Simulation summary

Within GGA-PBEsol, BeF2 (P6222) is found to have an energy per atom referenced to the P3121 structure of 2.58 meV per atom.